DFT results

Q: What does MACE-MPA-0 (machine-learned potential) give for Fe8Co4Si3Ge in P-43m?
A: The transverse speed of sound in a polycrystal is 3.484 km/s and the elastic Debye temperature is 517.4 K.

Q: What does r2SCANh give for SrAu2SnSeS3 in P1?
A: The calculated band gap is 1.55 eV.

Q: What does DFT (PBEsol) give for a neutral vacant Fe site (Vac_Fe) (site 1 of 3) in Sr4Fe3IrSi4 in P-4m2 (supercell of 24 atoms)?
A: The density of states within about 0.4 eV of the Fermi level is 0.803 states/eV per atom.

Q: What does HSEsol give for a film with its surfaces parallel to the (10-10) planes of RuB (thickness ≈ 12 Å, C substituted for the outermost B)?
A: The density of states within about 0.2 eV of the Fermi level is 0.240 states/eV per atom.

Task: estimate the DFT (r2SCAN) result for a sheet of Ge4Se3Te in P21/m (1 layer) (remark: doubtful: it includes the strain energy of another functional's geometry).
Answer: formation energy -0.09 eV per atom

Q: What does DFT (PBEsol) give for a film with its surfaces parallel to the (100) planes of ZrS (thickness ≈ 9 Å, O substituted for the outermost S)?
A: The calculated band gap is 0.00 eV.

Q: What does DFT (PBEsol) give for a film with its surfaces parallel to the (100) planes of Ti3PdAl2 (~10 Å slab cut parallel to the {110} planes of the tetragonal parent structure)?
A: The calculated band gap is 0.00 eV.

Task: estimate the HSE12 result for Bi3Sb5O4S8 in Imm2.
Answer: calculated band gap 0.77 eV

Task: estimate the MACE-MPA-0 (machine-learned potential) result for a neutral Hg-on-Cd antisite defect (Hg_Cd) in CdHg2ZnTe4 in P-42m (32-atom cell, chemical potentials of the pure elements).
Answer: formation energy 0.60 eV

Q: What does HSEsol give for a (11-20) film of Y2CF2 (about 7 Å thick (on the ordered crystal's own axes), with Bi for the outermost Y)?
A: The electron affinity is 2.67 eV.

Task: estimate the DFT (r2SCAN) result for a film with its surfaces parallel to the (10-10) planes of CoSn (thickness ≈ 10 Å, Pb substituted for the outermost Sn).
Answer: magnetic moment 0.69 μB per atom

Task: estimate the DFT (LDA) result for CaGeO3 in R-3.
Answer: calculated widest gap near the Fermi level 3.882 eV and calculated gap between filled and empty levels 3.882 eV